Within DFT (LDA), WAl (Cmcm) is found to have a volume per atom of 14.8 Å³/atom.
NbIrAl2 (P4/mmm) was studied in r2SCAN-L, where its volume per atom equals 15.1 Å³/atom.
HgGeCl6 (R-3) was studied in DFT-PBEsol, where its volume per atom equals 23.3 Å³/atom.
Within PET-OMAD-S+D3(BJ) (machine-learned potential), MgGaAlS3Te (P1) is found to have a volume per atom of 23.0 Å³/atom.
Within rSCAN, CsAcF4 (P4/mmm) is found to have a volume per atom of 20.9 Å³/atom.
Al7P5As2 (R3m) was studied in DFT-PBEsol, where its volume per atom equals 21.1 Å³/atom.
Within r2SCAN+SOC, LaMgPtGe2 (I-4m2) is found to have a volume per atom of 20.0 Å³/atom.
Mg2SeTe (I-42d) (at 4.5 GPa) was studied in PET-MAD-S 1.6 (machine-learned potential), where its volume per atom equals 27.2 Å³/atom.